| formula | symmetry | system | theory | remark | result |
|---|---|---|---|---|---|
| SiGe | #69 | - | DFT-PBEsol | - | frequency of the lowest Γ-point optical mode (negative values denote imaginary frequencies) 102.3 cm-1 |
| CuO | #131 | - | DFT (LDA) | - | frequency of the lowest Γ-point optical mode (negative values denote imaginary frequencies) 181.0 cm-1 |
| OBr₂ | #141 | - | HSE06+D3(BJ) | - | frequency of the lowest Γ-point optical mode (negative values denote imaginary frequencies) 35.06 cm-1 |
| ZnIn₆SiN₈ | #111 | - | DFT-r2SCAN | - | frequency of the lowest Γ-point optical mode (negative values denote imaginary frequencies) 91.48 cm-1; directionally averaged lattice thermal conductivity κ_L at 300 K 34.63 W m⁻¹ K⁻¹; phonon thermal conductivity perpendicular to the c-axis at 300 K 34.92 W m⁻¹ K⁻¹; c-axis κ_lat at 300 K 34.07 W m⁻¹ K⁻¹; mean phonon thermal conductivity κ_ph at 300 K, excluding phonon-isotope scattering 35.11 W m⁻¹ K⁻¹ |
| Nb₃W₂V | #123 | - | DFT-HSE06 | - | frequency of the lowest Γ-point optical mode (negative values denote imaginary frequencies) 46.47 cm-1 |
| SrMgBiH | #129 | - | DFT-r2SCAN | - | frequency of the lowest Γ-point optical mode (negative values denote imaginary frequencies) 66.66 cm-1 |
| CsHF | #12 | - | DFT-PBEsol | - | frequency of the lowest Γ-point optical mode (negative values denote imaginary frequencies) 35.94 cm-1; mean high-frequency relative permittivity 2.192; n_∞ (orientational average) 1.481 |
| Sr₂Au₃Pb | #166 | - | DFT-r2SCAN | - | frequency of the lowest Γ-point optical mode (negative values denote imaginary frequencies) 29.06 cm-1 |
| Sr2Ru4Ge2AsP | Amm2 | +2% biaxial strain in the (100) plane, other dimensions held | DFT-r2SCAN | - | frequency of the lowest Γ-point optical mode (negative values denote imaginary frequencies) 99.15 cm-1 |
| NaRbBi₂S₄ | #5 | - | DFT-PBEsol | - | frequency of the lowest Γ-point optical mode (negative values denote imaginary frequencies) 44.15 cm-1; mean high-frequency relative permittivity 7.143; n_∞ (orientational average) 2.673 |
| Cd₂Ge | #225 | - | DFT (LDA) | - | frequency of the lowest Γ-point optical mode (negative values denote imaginary frequencies) 99.57 cm-1 |
| Ba₂Cd₂As₂O | #139 | - | DFT-HSE06 | - | frequency of the lowest Γ-point optical mode (negative values denote imaginary frequencies) 29.12 cm-1 |
| CaMo₂O₅ | #11 | - | PET-MAD-S 1.6 (machine-learned potential) | - | frequency of the lowest Γ-point optical mode (negative values denote imaginary frequencies) 92.51 cm-1 |
| KNaCdSe₂ | #119 | lattice fixed to that of KNaCdTe₂ | DFT-r2SCAN | - | frequency of the lowest Γ-point optical mode (negative values denote imaginary frequencies) -42.68 cm-1; mean high-frequency relative permittivity 4.435; n_∞ (orientational average) 2.106 |
| Ba₂PdAuP₂ | #187 | at 4 gigapascals | DFT-PBEsol | - | frequency of the lowest Γ-point optical mode (negative values denote imaginary frequencies) 69.10 cm-1 |
| Ge₅Si₃ | #160 | under uniaxial strain of +2.4% in the [112̄0] direction | DFT-HSE06 | - | frequency of the lowest Γ-point optical mode (negative values denote imaginary frequencies) 62.49 cm-1 |
| RbNaPtF6 | P312 | - | SOGGA | - | frequency of the lowest Γ-point optical mode (negative values denote imaginary frequencies) 44.79 cm-1 |
| CdSe | #152 | - | Stillinger-Weber (force field) | doubtful | frequency of the lowest Γ-point optical mode (negative values denote imaginary frequencies) 29.31 cm-1 |
| Mo₃AlNi₂ | #156 | - | PET-OMat-S (machine-learned potential) | - | frequency of the lowest Γ-point optical mode (negative values denote imaginary frequencies) -65.37 cm-1 |
| Lu₂SiSe | #123 | - | DFT-PBEsol | - | frequency of the lowest Γ-point optical mode (negative values denote imaginary frequencies) 72.48 cm-1; basal-plane ρ_e-ph at 300 K 17.33 μΩ-cm; phonon-limited resistivity along the c axis at 300 K 16.22 μΩ-cm; EPC constant λ 0.155; electron mean free path at 300 K 19.43 nm |
| AgAl₅ | #164 | - | DFT-PBEsol | - | frequency of the lowest Γ-point optical mode (negative values denote imaginary frequencies) 63.17 cm-1; basal-plane ρ_e-ph at 300 K 5.751 μΩ-cm; phonon-limited resistivity along the c axis at 300 K 8.522 μΩ-cm; EPC constant λ 0.536; electron mean free path at 300 K 12.75 nm |
| Ti₄Co₇Ni | #10 | at 20 gigapascals | EAM (force field) | - | frequency of the lowest Γ-point optical mode (negative values denote imaginary frequencies) 70.57 cm-1 |
| ZnZrO₃ | #161 | - | rigid-ion Morse (force field) | - | frequency of the lowest Γ-point optical mode (negative values denote imaginary frequencies) 120.4 cm-1 |
| SrI₂ | #166 | - | r²SCAN+D3(BJ) | - | frequency of the lowest Γ-point optical mode (negative values denote imaginary frequencies) 70.97 cm-1 |